When a neutral Co-on-Ga antisite (site 1 of 3) in MnCo3Ga2 in P-3m1 (36-atom cell) is calculated with DFT-r2SCAN, the mean radial displacement of the defect's first coordination shell (positive outward) is -0.066 Å and the largest atomic shift in the host crystal is 0.077 Å.

We ran DFT-r2SCAN on a neutral Cu-on-Au antisite in LaAuCu4 in F-43m (24-atom cell) and found that its mean radial displacement of the defect's first coordination shell (positive outward) is -0.021 Å and its largest atomic shift in the host crystal is 0.022 Å.

We ran DFT-r2SCAN on a neutral vacancy on the La sublattice (VLa) in LaAgGa6 in P4/mmm (simulation box of 32 atoms) and found that its mean radial displacement of the defect's first coordination shell (positive outward) is -0.023 Å and its largest atomic shift in the host crystal is 0.042 Å.

When a neutral vacancy on the Ta sublattice (VTa) (14-fold site) in TiTa in P4/mmm (simulation box of 32 atoms) is calculated with DFT-r2SCAN (remark: doubtful: a label or description may not fit the structure that was computed), the mean radial displacement of the defect's first coordination shell (positive outward) is -0.064 Å.

We ran DFT-r2SCAN on a neutral vacancy on the Rb sublattice (VRb) in RbCd4P2As in R-3m (simulation box of 32 atoms) and found that its mean radial displacement of the defect's first coordination shell (positive outward) is -0.042 Å and its largest atomic shift in the host crystal is 0.116 Å.

We ran DFT-r2SCAN on a neutral Si-on-Tc antisite (SiTc) in FeSi-type TcSi (simulation box of 32 atoms) and found that its mean radial displacement of the defect's first coordination shell (positive outward) is 0.004 Å and its largest atomic shift in the host crystal is 0.181 Å.

When a neutral vacancy on the Sc sublattice (VSc) (next to 3 Ag, 5 Ir and 6 Sc) in Sc4Ir3Ag in R-3m (simulation box of 32 atoms) is calculated with DFT-r2SCAN, the mean radial displacement of the defect's first coordination shell (positive outward) is -0.155 Å and the largest atomic shift in the host crystal is 0.928 Å.

When a neutral vacancy on the Sc sublattice (VSc) in ScPt3Ga3 in R-3 (simulation box of 28 atoms) is calculated with DFT-r2SCAN, the mean radial displacement of the defect's first coordination shell (positive outward) is -0.080 Å and the largest atomic shift in the host crystal is 0.194 Å.

When a neutral In-on-Zr antisite (InZr) (site 2 of 5) in ordered Zr3In0.75Ga0.25 in P4/mmm (simulation box of 32 atoms) is calculated with DFT-r2SCAN, the mean radial displacement of the defect's first coordination shell (positive outward) is -0.033 Å and the largest atomic shift in the host crystal is 0.074 Å.

When a neutral Ir-on-In antisite in MgIr2In in P4/mmm (32-atom cell) is calculated with DFT-r2SCAN, the mean radial displacement of the defect's first coordination shell (positive outward) is -0.062 Å and the largest atomic shift in the host crystal is 0.063 Å.

When a neutral vacancy on the Ta sublattice (VTa) (site 1 of 3) in ordered Ta1.5Nb0.5O5 in P1 (simulation box of 28 atoms) is calculated with DFT-HSE06, the mean radial displacement of the defect's first coordination shell (positive outward) is -0.245 Å and the largest atomic shift in the host crystal is 1.718 Å.

When a neutral vacancy on the Pt sublattice (VPt) (next to 4 Nb and 8 Pt) in NbPt5Pd2 in I4/mmm (simulation box of 32 atoms) is calculated with DFT-r2SCAN, the mean radial displacement of the defect's first coordination shell (positive outward) is -0.068 Å and the largest atomic shift in the host crystal is 0.073 Å.

When a neutral vacancy on the Te sublattice (VTe) (site 4 of 5) in MgCd5STe5 in P3m1 (simulation box of 36 atoms) is calculated with DFT-r2SCAN, the mean radial displacement of the defect's first coordination shell (positive outward) is -0.606 Å and the largest atomic shift in the host crystal is 1.026 Å.

We ran DFT-r2SCAN on a neutral vacancy on the Al sublattice (VAl) in Zn7Al in P-6m2 (simulation box of 48 atoms) and found that its mean radial displacement of the defect's first coordination shell (positive outward) is -0.121 Å and its largest atomic shift in the host crystal is 0.189 Å.

We ran DFT-r2SCAN on a neutral Nb-on-Sn antisite (NbSn) in Nb5SnGe2 in Fmmm (simulation box of 32 atoms) and found that its mean radial displacement of the defect's first coordination shell (positive outward) is -0.039 Å and its largest atomic shift in the host crystal is 0.076 Å.

When a neutral vacancy on the Sn sublattice (VSn) in Zn3Sn2O7 in Cmc21 (simulation box of 48 atoms) is calculated with DFT-r2SCAN, the mean radial displacement of the defect's first coordination shell (positive outward) is 0.193 Å and the largest atomic shift in the host crystal is 0.522 Å.

When a neutral vacancy on the As sublattice (VAs) (next to 3 Al and 1 Ga) in Ga2AlB2As5 in R3m (simulation box of 30 atoms) is calculated with DFT-r2SCAN, the mean radial displacement of the defect's first coordination shell (positive outward) is -0.435 Å and the largest atomic shift in the host crystal is 0.921 Å.

When a neutral Pd vacancy in PdFeCl4 in I-4 (24-atom cell) is calculated with DFT-r2SCAN, the mean radial displacement of the defect's first coordination shell (positive outward) is 0.175 Å and the largest atomic shift in the host crystal is 0.211 Å.

When a neutral vacancy on the Mg sublattice (VMg) (site 2 of 2) in ordered Mg0.375Cd0.5Zn0.125O in Pmm2 (simulation box of 32 atoms) is calculated with DFT-r2SCAN, the mean radial displacement of the defect's first coordination shell (positive outward) is 0.202 Å and the largest atomic shift in the host crystal is 0.329 Å.

We ran DFT-r2SCAN on a neutral Fe-on-Tl antisite in Tl2Fe3S4 in C2/m (36-atom cell) and found that its mean radial displacement of the defect's first coordination shell (positive outward) is -0.121 Å and its largest atomic shift in the host crystal is 0.540 Å.

We ran DFT-r2SCAN on a neutral vacancy on the Mg sublattice (VMg) in Mg2CrCo3S8 in R-3m (simulation box of 28 atoms) (remark: not the ground state) and found that its mean radial displacement of the defect's first coordination shell (positive outward) is -0.074 Å and its largest atomic shift in the host crystal is 0.191 Å.

When a neutral vacancy on the Al sublattice (VAl) in Pt2CuAl2 in P4/mbm (simulation box of 30 atoms) is calculated with DFT-r2SCAN, the mean radial displacement of the defect's first coordination shell (positive outward) is -0.049 Å and the largest atomic shift in the host crystal is 0.091 Å.

We ran DFT-HSE06 on a neutral Al-on-Ag antisite (AlAg) in LiAgAl2S4 in I-42m (simulation box of 40 atoms) and found that its mean radial displacement of the defect's first coordination shell (positive outward) is 0.149 Å and its largest atomic shift in the host crystal is 0.203 Å.

We ran DFT-r2SCAN on a neutral Co vacancy in TiIrCoAl in P4mm (32-atom cell) and found that its mean radial displacement of the defect's first coordination shell (positive outward) is -0.050 Å and its largest atomic shift in the host crystal is 0.086 Å.

When a neutral Al-on-Zn antisite (next to 3 Al and 6 Mg) in MgZnAl in P31m (27-atom cell) is calculated with DFT-r2SCAN, the mean radial displacement of the defect's first coordination shell (positive outward) is 0.048 Å and the largest atomic shift in the host crystal is 0.059 Å.

When a neutral vacancy on the Ni sublattice (VNi) (next to 4 Fe and 8 Ni) in Fe4Co4Ni5 in I4/m (simulation box of 26 atoms) is calculated with DFT-r2SCAN, the mean radial displacement of the defect's first coordination shell (positive outward) is -0.015 Å and the largest atomic shift in the host crystal is 0.111 Å.

We ran DFT-r2SCAN on a neutral vacancy on the As sublattice (VAs) (site 1 of 3) in Ga3PAs2 in C222 (simulation box of 24 atoms) and found that its mean radial displacement of the defect's first coordination shell (positive outward) is -0.159 Å and its largest atomic shift in the host crystal is 0.651 Å.

We ran DFT-r2SCAN on a neutral vacancy on the Mg sublattice (VMg) in MgAgSn in I4/mmm (simulation box of 30 atoms) and found that its mean radial displacement of the defect's first coordination shell (positive outward) is -0.085 Å and its largest atomic shift in the host crystal is 0.222 Å.

We ran DFT-r2SCAN on a neutral vacancy on the Ge sublattice (VGe) in Sr4GeSeI2 in P2/m (simulation box of 32 atoms) and found that its mean radial displacement of the defect's first coordination shell (positive outward) is 0.086 Å and its largest atomic shift in the host crystal is 0.095 Å.

When a neutral vacancy on the As sublattice (VAs) in Y6As2PS3 in P-1 (simulation box of 36 atoms) is calculated with DFT-r2SCAN, the mean radial displacement of the defect's first coordination shell (positive outward) is 0.044 Å and the largest atomic shift in the host crystal is 0.078 Å.

When a neutral Pd-on-Ga antisite in ScPd2AgGa2 in P-3m1 (36-atom cell) is calculated with DFT-r2SCAN, the mean radial displacement of the defect's first coordination shell (positive outward) is -0.021 Å and the largest atomic shift in the host crystal is 0.270 Å.

We ran DFT-r2SCAN on a neutral vacancy on the Se sublattice (VSe) (next to 1 Cd and 3 Hg) in ordered Mg0.125Cd0.125Hg0.75Se in Amm2 (simulation box of 32 atoms) and found that its mean radial displacement of the defect's first coordination shell (positive outward) is -0.214 Å and its largest atomic shift in the host crystal is 2.196 Å.